Computed values

We ran r²SCAN on Ba replacing Ca (BaCa) (18-fold site) in Ca3 In4 Mg7 in P-1 (substituted fraction x = 1/6) and found that its density of states within about 0.4 eV of the Fermi level is 0.453 states/eV per atom.

We ran GGA-PBEsol on the (100) surface of Rb2AgNbSe4 in Fddd (6.0 Å film) and found that its ionization energy is 3.96 eV.

When a neutral H interstitial in Zr5Ge3 in Fmmm (32-atom cell, Ge-rich) is calculated with PET-OMAD-S (machine-learned potential), the formation energy is -1.20 eV.

When Mg1 Sc2 Sn2 in P4/mbm is calculated with PET-OMat-S (machine-learned potential), the volume is 23.6 Å³/atom.

We ran r²SCAN+rVV10 on Ge replacing Al (GeAl) (site 4 of 4) in ordered Ga0.5Al0.5As0.875Sb0.125 in Cm (substituted fraction x = 1/8) and found that its substitution energy is 1.95 eV.

When Au1 Hf1 Pt2 (110) in P4/mmm (12.2 Å thick) is calculated with r²SCAN+SOC, the surface energy is 1.42 J/m2.

When Co1 Ni1 Si3 Ta1 in R3m is calculated with HSE12s (remark: doubtful: the gap is so narrow that the bands may be crossed or inverted), the calculated smallest direct gap is 1.159 eV.

When ordered TiNiCuIn0.5Al0.5 in P-4m2 is calculated with BEEF-vdW, the density of states within about 0.4 eV of the Fermi level is 0.529 states/eV per atom.

We ran GGA-PBEsol on BiBO3 in P21/c and found that its formation energy is -1.90 eV/atom.

When Bi substituting for Si in Hf5Si3 in P63/mcm (1 in 12) is calculated with GGA-PBEsol, the substitution energy is 2.17 eV.

We ran GGA-PBEsol on the neutral Ti self-interstitial (Ti_{i}) in Te8 Ti5 in C2/m (26-atom supercell, Te-rich conditions) and found that its formation energy is 1.23 eV.

We ran GGA-PBEsol on Nb2 Ti5 (001) in C2/c (5.4 Å thick) (remark: doubtful: the cells may differ in a second way, such as a distortion that only some of them made, so their differences needn't come from the stated change) and found that its work function is 3.63 eV.

When Hf replacing vanadium (Hf_{V}) in L12 VRh3 (substituted fraction x = 1/8) is calculated with DFT-LDA, the substitution energy is -1.44 eV.

We ran r²SCAN on RhAu2Zn3 in P4/mmm and found that its density of states within about 0.4 eV of the Fermi level is 0.252 states/eV per atom, its shear modulus (Hill average) is 40.23 GPa, its Young's modulus (Hill average) is 110.7 GPa, its elastic constant C11 is 185.6 GPa, its elastic constant C12 is 133.4 GPa and its elastic constant C13 is 131.9 GPa.

When Ag substituting for Cu (site 1 of 4) in Cu9Sn2Sb in C2/m (1 in 36) is calculated with r²SCAN, the substitution energy is 0.30 eV.

When a neutral Y-site vacancy (VY) (site 1 of 4) in ordered Y3Sc0.5Al0.5N4 in P2/m (32-atom supercell, elemental reference states) is calculated with r²SCAN, the formation energy is 9.28 eV.